Calculated properties

CCSD(T)//ωB97X-D3(BJ) gives gaseous MoCl6 (name: molybdenum hexachloride) (remark: not checked against measurements; a large triples correction) an adiabatic ionization energy (the cation is rearranged) of 9.21 eV, a vertical electron affinity of 4.50 eV, an adiabatic electron affinity of 4.77 eV and an anion vertical detachment energy of 4.75 eV.

CCSD(T)//ωB97X-D3(BJ) predicts that gaseous TiF4(CO) (name: carbonyltetrafluorotitanium) (remark: not checked against measurements; DFT may falsely share the charge between the ion's pieces) has an adiabatic ionization energy (the cation is in loosely held pieces) of 12.45 eV.

ωB97M-V//ωB97X-D3(BJ) gives gaseous Mg(NiPr2) (name: (diisopropylamido)magnesium) (remark: not checked against measurements) an adiabatic ionization energy (the cation is rearranged) of 6.34 eV.

B2GP-PLYP-D3(BJ)//ωB97X-D3(BJ) gives gaseous dmap (name: 1-dimethylamino-2-propoxyl radical) (remark: not checked against measurements) an adiabatic ionization energy (the cation is rearranged) of 4.17 eV.

CCSD(T)//ωB97X-D3(BJ) predicts that gaseous CoCl(CO)3 (name: tricarbonylchlorocobalt) (remark: not checked against measurements; a large triples correction; a ground state's spin is unsure) has an adiabatic ionization energy of 8.55 eV.

ωB97M-V//ωB97X-D3(BJ) predicts that gaseous CuF(hfac) (name: fluoro(hexafluoroacetylacetonato)copper) (remark: not checked against measurements; a ground state's spin is unsure) has an adiabatic ionization energy of 10.10 eV.

PBE0-D3(BJ)//ωB97X-D3(BJ) predicts that gaseous GaCl2(NiPr2) (name: dichloro(diisopropylamido)gallium) (remark: not checked against measurements; the ion is at best metastable) has an adiabatic ionization energy of 7.70 eV.

CCSD(T)//ωB97X-D3(BJ) predicts that gaseous SnCl4(PH3) (name: tetrachloro(phosphine)tin) (remark: not checked against measurements; DFT may falsely share the charge between the ion's pieces) has an adiabatic ionization energy (the cation is in loosely held pieces) of 9.27 eV.